Simulation summary

- L12 AuCu₃ (Pm-3m, no. 221), Co_Au, on 1 of 8 sublattice sites: r²SCAN unit cell dimension a 3.717 Å, average bond length at the dopant site (12 nearest neighbors) 2.569 Å, change in cell volume per atom -1.315 %
- Al₃Co (P4₂/mnm, no. 136): r²SCAN unit cell dimension a 6.216 Å, cell length c 6.192 Å, density 3.883 g/cm³, ⟨d_NN⟩ 2.345 Å, shortest interatomic distance 2.337 Å
- CHfN₃Ti₃ (Amm2, no. 38): r²SCAN unit cell dimension a 3.076 Å, cell parameter along the b axis 8.674 Å, cell length c 6.146 Å
- BrHIY (R3m, no. 160): HSE06+D3 unit cell dimension a 3.898 Å, cell length c 22.68 Å, density 4.954 g/cm³, ⟨d_NN⟩ 2.625 Å, mean interlayer spacing ⟨d⟩ 7.560 Å
- Au₃InMg₄ (R-3m, no. 166), Mn_Mg (next to 5 Au, 3 In and 6 Mg), Mn doping level: 6.25%: r²SCAN unit cell dimension a 4.695 Å, cell length c 23.17 Å, average bond length at the dopant site (14 nearest neighbors) 3.065 Å, change in cell volume per atom -0.556 %
- β-gallium selenide, Be_Ga, Be doping level: 25%: r2SCAN+D3(BJ) unit cell dimension a 3.714 Å, cell length c 15.38 Å, average bond length at the dopant site (4 nearest neighbors) 2.244 Å, change in cell volume per atom -6.257 %
- F₆Fr₂RhTl (Fm-3m, no. 225), Zn_Tl, on 1 of 4 sublattice sites: r²SCAN unit cell dimension a 9.206 Å, average bond length at the dopant site (6 nearest neighbors) 2.547 Å, change in cell volume per atom -3.296 %
- AgBi₃Br₂O₄ (Amm2, no. 38): HSE unit cell dimension a 5.537 Å, cell parameter along the b axis 5.552 Å, cell length c 12.79 Å
- Bi₂GeS₂Te₂ (R3m, no. 160): r2SCAN+rVV10 unit cell dimension a 4.122 Å, cell length c 40.31 Å
- La2AgAl7 (P4mm), Ga substituting for Al (site 4 of 5), 1 in 28: r²SCAN unit cell dimension a 4.364 Å, cell length c 11.08 Å, average bond length at the dopant site (4 nearest neighbors) 2.636 Å, change in cell volume per atom -0.096 %
- zinc-blende BP (F-43m), Cu substituting for B, 3.7% Cu: r²SCAN unit cell dimension a 4.556 Å, average bond length at the dopant site (4 nearest neighbors) 2.134 Å, change in cell volume per atom 1.602 %
- hexagonal WSi2 (P6222), Y substituting for W, 1 in 9: r²SCAN unit cell dimension a 4.682 Å, cell length c 6.578 Å, average bond length at the dopant site (10 nearest neighbors) 2.718 Å, change in cell volume per atom 3.788 %